First-principles data

According to r²SCAN shifted to the HSE06 gap, sodium silver hydride (Na3AgH4) (space group Pmn2_1) has a refractive index along the a axis at 589 nm of 1.94, a refractive index for 589 nm light polarised parallel to the b-axis of 1.95 and a RI at 589 nm (along c) of 1.96. According to r²SCAN shifted to the HSE06 gap, palladium oxide (PdO2) (space group Pnnm) has a refractive index along the a axis at 589 nm of 7.27, a refractive index for 589 nm light polarised parallel to the b-axis of 8.09 and a RI at 589 nm (along c) of 8.18. According to r²SCAN+rVV10 shifted to the HSE06 gap, barium gadolinium silver selenide (Ba2GdAg5Se6) (space group C2/m) has a RI at 589 nm (vibration direction 25° from a) of 2.95, a refractive index for 589 nm light polarised parallel to the b-axis of 2.99 and a 589 nm refractive index for polarization 29° off the c-axis of 3.04. At the r²SCAN+rVV10 shifted to the HSE06 gap level, Rb2LiAlP2 (space group Ibam) shows a refractive index along the a axis at 589 nm of 2.62, a refractive index for 589 nm light polarised parallel to the b-axis of 2.59 and a RI at 589 nm (along c) of 2.70. At the r²SCAN shifted to the HSE06 gap level, thallium lutetium fluoride (TlLu2F7) (space group Cmmm) shows a refractive index along the a axis at 589 nm of 1.60, a refractive index for 589 nm light polarised parallel to the b-axis of 1.61 and a RI at 589 nm (along c) of 1.61. At the r²SCAN+rVV10 shifted to the HSE06 gap level, C2H7NaO4S2 (space group Pna2_1) shows a refractive index along the a axis at 589 nm of 1.63, a refractive index for 589 nm light polarised parallel to the b-axis of 1.60 and a RI at 589 nm (along c) of 1.61. At the r²SCAN+rVV10 shifted to the HSE06 gap level, Bi2Te2BrCl (space group P3m1) shows an index of refraction at 589 nm for light polarized perpendicular to the c-axis of 3.79 and a RI at 589 nm (along c) of 3.27. According to r²SCAN+rVV10 shifted to the HSE06 gap, Ba2AsP (space group Cm) has a 589 nm refractive index for polarization 26° off the c-axis of 2.95, a refractive index for 589 nm light polarised parallel to the b-axis of 2.94 and a RI at 589 nm (vibration direction 35° from a) of 3.46. At the r²SCAN shifted to the HSE06 gap level, V2K4O5Se2 (space group C2/m) shows a refractive index at 589 nm for light polarized nearly perpendicular to the ab plane of 1.93, a refractive index for 589 nm light polarised parallel to the b-axis of 1.98 and a RI at 589 nm (vibration direction 5° from a) of 2.54. At the r²SCAN shifted to the HSE06 gap level, Mo4K5O14F (space group C2/c) shows a 589 nm refractive index for polarization 34° off the c-axis of 1.81, a RI at 589 nm (vibration direction 26° from a) of 1.90 and a refractive index for 589 nm light polarised parallel to the b-axis of 1.91. According to r²SCAN+rVV10 shifted to the HSE06 gap, PuOBr2 (space group Immm) has a refractive index along the a axis at 589 nm of 2.42, a refractive index for 589 nm light polarised parallel to the b-axis of 2.15 and a RI at 589 nm (along c) of 1.97. According to r²SCAN+rVV10 shifted to the HSE06 gap, rubidium bismuth neptunium sulfide (Rb3Bi2NpS6) (space group C2/m) has a refractive index n for 589 nm light polarised normal to (001) of 2.46, a RI at 589 nm (vibration direction 20° from a) of 2.69 and a principal refractive index at 589 nm (20° from b) of 2.69. According to r²SCAN shifted to the HSE06 gap, lithium strontium phosphide (Li4Sr3P4) (space group Immm) has a refractive index along the a axis at 589 nm of 3.11, a refractive index for 589 nm light polarised parallel to the b-axis of 3.13 and a RI at 589 nm (along c) of 3.03. According to r²SCAN shifted to the HSE06 gap, rubidium sodium cerium oxide (RbNaCeO3) (space group P2_1/m) has a 589 nm refractive index for polarization 38° off the c-axis of 1.75, a RI at 589 nm (vibration direction 52° from a) of 1.89 and a refractive index for 589 nm light polarised parallel to the b-axis of 1.91. At the r²SCAN shifted to the HSE06 gap level, potassium plutonium fluoride (K2PuF7) (space group C2/c) shows a 589 nm refractive index for polarization 12° off the c-axis of 1.64, a refractive index for 589 nm light polarised parallel to the b-axis of 1.70 and a RI at 589 nm (vibration direction 48° from a) of 1.74. According to r²SCAN+rVV10 shifted to the HSE06 gap, cesium potassium indium antimonide (Cs2KInSb2) (space group Ibam) has a refractive index along the a axis at 589 nm of 3.08, a refractive index for 589 nm light polarised parallel to the b-axis of 3.12 and a RI at 589 nm (along c) of 3.53. According to r²SCAN shifted to the HSE06 gap, lithium protactinium neptunium oxide (LiPaNpO6) (space group P-31c) has an index of refraction at 589 nm for light polarized perpendicular to the c-axis of 2.29 and a RI at 589 nm (along c) of 2.31. According to r²SCAN shifted to the HSE06 gap, rubidium barium neptunium oxide (Rb2Ba2NpO6) (space group C2/m) has a refractive index n for 589 nm light polarised normal to (001) of 1.74, a refractive index along the a axis at 589 nm of 1.81 and a refractive index for 589 nm light polarised parallel to the b-axis of 1.84. According to r²SCAN+rVV10 shifted to the HSE06 gap, C7H6FNO (space group P2_1/c) has a RI at 589 nm (vibration direction 33° from a) of 1.56, a refractive index for 589 nm light polarised parallel to the b-axis of 1.87 and a 589 nm refractive index for polarization 35° off the c-axis of 1.89. According to r²SCAN+rVV10 shifted to the HSE06 gap, C20H22CdN8O6 (space group P-1) has a 589 nm refractive index for polarization 47° off the c-axis of 1.51, a RI at 589 nm (vibration direction 38° from a) of 1.94 and a principal refractive index at 589 nm (40° from b) of 2.52. At the r²SCAN+rVV10 shifted to the HSE06 gap level, C9H10BrNO4S (space group P-1) shows a 589 nm refractive index for polarization 45° off the c-axis of 1.60, a principal refractive index at 589 nm (40° from b) of 1.80 and a 589 nm refractive index for polarization 48° off the c-axis of 1.88. At the r²SCAN+rVV10 shifted to the HSE06 gap level, potassium thallium chloride (KTlCl4) (space group I4_1/a) shows an index of refraction at 589 nm for light polarized perpendicular to the c-axis of 1.86 and a RI at 589 nm (along c) of 1.82. At the r²SCAN shifted to the HSE06 gap level, barium strontium indium oxide (Ba2SrIn2O6) (space group I4/mmm) shows an index of refraction at 589 nm for light polarized perpendicular to the c-axis of 2.05 and a RI at 589 nm (along c) of 2.01. According to r²SCAN shifted to the HSE06 gap, CuY2Ge2O8 (space group Cm) has a RI at 589 nm (vibration direction 46° from a) of 1.83, a 589 nm refractive index for polarization 15° off the c-axis of 1.90 and a refractive index for 589 nm light polarised parallel to the b-axis of 1.91. According to r²SCAN+rVV10 shifted to the HSE06 gap, C14H10F6N6 (space group C2/c) has a RI at 589 nm (vibration direction 24° from a) of 1.54, a refractive index for 589 nm light polarised parallel to the b-axis of 1.82 and a 589 nm refractive index for polarization 32° off the c-axis of 1.93. At the r²SCAN+U shifted to the HSE06 gap level, CrLiAs2O7 (space group C2) shows a RI at 589 nm (vibration direction 6° from a) of 1.82, a refractive index at 589 nm for light polarized nearly perpendicular to the ab plane of 1.85 and a refractive index for 589 nm light polarised parallel to the b-axis of 1.87. At the r²SCAN shifted to the HSE06 gap level, Zn2NdPrSb2O2 (space group P4mm) shows an index of refraction at 589 nm for light polarized perpendicular to the c-axis of 3.84 and a RI at 589 nm (along c) of 3.49. At the r²SCAN shifted to the HSE06 gap level, strontium tantalum oxide (Sr5Ta4O15) (space group P-3c1) shows an index of refraction at 589 nm for light polarized perpendicular to the c-axis of 2.09 and a RI at 589 nm (along c) of 1.99. According to r²SCAN+rVV10 shifted to the HSE06 gap, La2CuInSe4 (space group Cmcm) has a refractive index along the a axis at 589 nm of 3.17, a refractive index for 589 nm light polarised parallel to the b-axis of 3.03 and a RI at 589 nm (along c) of 3.12. According to r²SCAN shifted to the HSE06 gap, lanthanum aluminum oxide (La3AlO6) (space group Cmc2_1) has a refractive index along the a axis at 589 nm of 1.95, a refractive index for 589 nm light polarised parallel to the b-axis of 1.93 and a RI at 589 nm (along c) of 1.94. At the r²SCAN shifted to the HSE06 gap level, sodium yttrium plutonium oxide (Na3Y2PuO6) (space group C2/m) shows a refractive index at 589 nm for light polarized nearly perpendicular to the ab plane of 1.79, a principal refractive index at 589 nm (31° from b) of 1.95 and a RI at 589 nm (vibration direction 31° from a) of 1.96. According to r²SCAN shifted to the HSE06 gap, Ca5Ta4O15 (space group P-3c1) has an index of refraction at 589 nm for light polarized perpendicular to the c-axis of 2.10 and a RI at 589 nm (along c) of 2.00.